| Crystal | Symmetry | Functional | Remark | Highest Γ-point phonon frequency [cm⁻¹] |
|---|---|---|---|---|
| Mg₂Sc₂Cu | I4/mmm | DFT (r2SCAN) | without LO-TO splitting | 266 |